{"formula": "the aqueous cleavage of the Ge-Ge bond of Ge(GeH3)2F-GeH3 (a cluster model of germanium) by water", "case": "3 further explicit waters, in pure water, direct path with no adduct", "xc": "ωB97M-V/C-PCM//B3LYP-D4", "remark": "this method missed its lab check; a lower path may exist; ωB97M-V's barriers for Ge and SiGe are far above those from measured etch rates", "ΔG‡ at 25 °C (maximum rise in G from the reactants or any prior minimum) [kJ/mol]": 162.6, "log10 of the Eyring rate constant per bond (s⁻¹) in pure water at 25 °C": -15.7}
{"formula": "amorphous mixed oxide of indium, gallium and zinc in the atomic proportions 5:1:6", "case": "In atom (neighbours O at 2.05, 2.11, 2.15, 2.18 and 2.40 Å; nearest metal In at 2.99 Å; 2.79 Å from the defect) at an O vacancy holding two H (charge +1; as two H on metals; the missing O was bonded to 2 In and 1 Ga; nearest metals Ga at 1.7 Å, In at 2.1 Å, Zn at 3.1 Å, In at 3.3 Å and Zn at 3.3 Å)", "xc": "LAK on r²SCAN geometries", "remark": "a learned potential made the glass; the structure isn't a minimum in HSE06; this form is never the stable one in HSE06", "s-projected atomic spin population (PAW sphere) [electrons]": -0.002, "p-projected spin density integrated over the atomic PAW sphere [electrons]": -0.003, "d-orbital spin population in the atom's PAW sphere [electrons]": -0.001}
{"formula": "Σ43 (761)[-111] symmetric tilt grain boundary in fcc Ir", "xc": "RPBE", "remark": "the same calculation in r2SCAN missed its lab check; may depend on the cell's size", "σGB (grain boundary energy) [J/m²]": 1.544}
{"formula": "clean C54-TiSi₂(001)", "case": "reaction Ru(chd)(CO)3 → Ru(CO)3* + chd* (with further changes of bonds; Ru(chd)(CO)3 = tricarbonyl(1,3-cyclohexadiene)ruthenium), slab cell with a surface area of 1.57 nm²", "xc": "optB88-vdW//r²SCAN+rVV10", "remark": "r2SCAN+rVV10 missed its lab check on barriers; a lower path may exist; includes a rearrangement of the surface; other bonds change too; the adsorbed molecule has a nearly broken bond; the slab has a lower form", "activation energy from the adsorbed state [eV]": 0.64}
{"formula": "isolated Rh⁰–Hf⁰ atom pair", "case": "zero of energy at infinitely separated atoms, lowest electronic state obtained", "xc": "scalar-relativistic MP2", "remark": "not checked against measurements; lacks spin-orbit coupling, which matters here", "interatomic potential at 1.1 Å [eV]": 123.8, "interatomic potential at 1.3 Å [eV]": 40.29}
{"formula": "t-Hf₀.₅Zr₀.₅O₂ (space group P42/nmc) with 6.25% Y on cation sites, 1.56% compensating V_O and 3.12% uncompensated V_O, each per O site", "case": "stress-free, Hf₁₅Zr₁₅Y₂O₆₁ SQS supercell, one configuration", "xc": "r²SCAN+rVV10", "remark": "this method missed its lab check", "mean static dielectric constant at fixed strain": 39.7, "ε_min^S (static, smallest principal value)": 21.3, "second-largest principal static permittivity at constant strain": 47.3, "greatest principal value of the static relative permittivity tensor at zero strain change": 50.5}
{"formula": "(111) face of silicon whose topmost atoms each carry a single hydrogen atom", "case": "C atom (in C3H9Si; bonded to 3 H and Si; one of 3 alike) of the adsorbed product of the step Si-H* + SiMe3(NMe2) → Si-SiMe3* + HNMe2, areal coverage of 0.87 per square nanometer", "xc": "r²SCAN+rVV10", "remark": "the product may have lower forms", "bond length d(C-H) [Å]": 1.09, "bond length d(C-Si) [Å]": 1.87, "height relative to the topmost heavy atom of the surface before adsorption [Å]": 3.2}
{"formula": "Al1 Ti1", "sg": "P4/mmm", "case": "S bound to the Ti vacancy", "xc": "r²SCAN", "remark": "not checked against measurements; run without spin, though r2SCAN would give the crystal moments", "log10 of the vacancy concentration per host atom required to trap 50% of the S at 100 °C": -31.1, "log10 of the vacancy concentration per host atom required to trap 50% of the S at 400 °C": -17.8, "log10 of the vacancy concentration per host atom required to trap 50% of the S at 800 °C": -11.6}
{"formula": "NH₂/NH-terminated amorphous Si₃N₄ (4.3 NH₂/nm², 4.3 NH/nm²)", "case": "reaction [C2H3O2]* + HfCp(OMe)3 → OMe* + [C2H3O2]Hf(C5H5)(OMe)2 (HfCp(OMe)3 = (cyclopentadienyl)trimethoxohafnium) at a full inhibitor layer of acetic acid (bound by AcOH + NH2* → C2H3O2* + NH3; 4.3 per nm²), less one molecule per cell,, slab cell with a surface area of 1.16 nm²", "xc": "ωB97M-V//r²SCAN+rVV10", "remark": "not checked against measurements; its edge-sharing tetrahedra may be unusually reactive; one patch of a glass that a learned potential made; the slab has a lower form", "transition-state energy relative to the separated reactants [eV]": 0.44, "activation energy from the adsorbed state [eV]": 1.58, "reaction energy before product desorption, relative to the separated reactants [eV]": -1.24, "ΔE_rxn (separated reactants → separated products) [eV]": -0.28}
{"formula": "antimony-doped R3m InGaZnO₄ with a dopant concentration of 1.4×10²¹ cm⁻³ (11.1% of the zinc sites)", "case": "layered Ga/Zn ordering, periodically repeated neutral impurities, r2SCAN lattice of the pure host crystal, spin-orbit coupling not included", "xc": "TASK on r²SCAN geometries", "remark": "not checked against measurements", "calculated mean energy of the Sb s level in the gap (above the valence band edge) [eV]": 1.45, "calculated bottom of the Sb s level in the gap (above the valence band edge) [eV]": 1.19, "calculated top of the Sb s level in the gap (above the valence band edge) [eV]": 1.52, "filling of the Sb s level in the gap [%]": 100, "share on Sb of the Sb s level in the gap [%]": 30}
{"formula": "the reaction Ru(chd)* → Ru(cyclo[CH2CHCHCHCHCH])* + H* on Ru/Si-terminated CsCl-type RuSi(110)", "case": "chd: 1,3-cyclohexadiene", "xc": "harmonic transition-state theory on optB88-vdW//rev-vdW-DF2", "remark": "the same calculation in rev-vdW-DF2 missed its lab check on barriers; the barrier may be too low, as DFT didn't follow the whole path", "log10 of the rate constant of the forward reaction in s⁻¹ at 200 °C": 8.6, "log10 of the rate constant of the forward reaction in s⁻¹ at 300 °C": 9.4, "log10 of the rate constant of the forward reaction in s⁻¹ at 400 °C": 10.0, "log10 of the reverse rate constant in s⁻¹ at 300 °C, per site at unit coverages": 9.3}
{"formula": "C1 Si1", "sg": "F-43m", "case": "(110) antiphase domain boundary with a lateral shift, after in-plane rigid-body translation from the ideal structure, repeat period 30 Å", "xc": "r²SCAN", "remark": "not checked against measurements; a shift away from the gap comes only from the repetition; not converged with the faults' spacing", "calculated band-gap shrinkage [eV]": 0.073, "ΔE_VBM (E_VBM minus that of the perfect crystal) [eV]": 0.152, "E_CBM − E_CBM(perfect crystal) [eV]": 0.079}
{"formula": "amorphous mixed oxide of indium, gallium and zinc in the atomic proportions 1:3:2", "case": "O atom (bonded to 1 In, 2 Ga and 1 Zn at 1.88 to 2.19 Å), pristine structure from quench run 3", "xc": "r²SCAN with semicore states", "remark": "such values missed their lab check; a learned potential made the glass", "¹⁷O NMR quadrupolar coupling parameter C_Q [MHz]": -2.31}
{"formula": "unsupported 6-cation-layer Hf₀.₅Zr₀.₅O₂ (100) slab cleaved from the monoclinic P21/c phase", "case": "Hf/Zr in alternate layers, double-sided adsorption, 2 HCl per side, cell area 27 Å²", "xc": "one-shot HSE06 on r²SCAN+rVV10 orbitals and geometries", "remark": "not checked against measurements; sensitive to the arrangement of H; the k-mesh can miss a band edge", "bulk-referenced electron affinity (average of the two surfaces) [eV]": 3.91}
{"formula": "cristobalite-like GeSe₂", "sg": "I-42d", "case": "Si at the Se position", "xc": "r²SCAN+rVV10 with HSE06 band edges", "remark": "a charge may not be stable", "ZPL for capture of a valence-band hole (initial charge state -1) [eV]": 1.43, "lattice relaxation energy for hole capture by the -1 charge state [eV]": 0.47, "mean phonon energy of the q → q + 1 hole-capture transition with q = -1 [meV]": 15, "ΔEb (classical, nonradiative hole capture, q = -1) [eV]": 0.50, "emission linewidth at room temperature for hole capture by the -1 charge state [eV]": 0.37}
{"formula": "the gas-phase dissociation RhCp(CO)(PMe3) → RhCp(CO) + PMe3", "xc": "B2GP-PLYP-D3(BJ)//ωB97X-D3(BJ)", "remark": "not checked against measurements; a ground state's spin is unsure", "energy required to break the bond at T = 0 K [eV]": 2.90}